Computed values

r2SCAN ΔSCF on r2SCAN+rVV10 geometries run on fluorinated (001) surface of monoclinic HfO2 with a bridging F coverage of 7.6 nm⁻², F atom (in F5Mo; bonded to Mo, and to Hf of the surface) of reacted MoF6 (split into F5Mo (on Hf and O) and F (on Hf)), at a coverage of 0.95/nm² (remark: not checked against measurements; one of several forms of this termination; the surface is metastable, as it has a lower form; other products may be lower) finished: F 1s core-electron binding energy shift (ΔCEBE) relative to F bound to Mo in an isolated MoF6 molecule = -1.42 eV, F 1s binding-energy shift excluding final-state relaxation, relative to F bound to Mo in gaseous MoF6 = -0.49 eV, F 1s BE shift due to final-state effects, referenced to F bound to Mo in MoF6 vapor = -0.93 eV